First-principles data

Compound  Symmetry  Functional  Result
ZrIrH  #63  r²SCAN  atomic volume 13.1 Å3/atom
AgInAl2Te5  P1  HSE06  net magnetic moment μ 0.00 μB per atom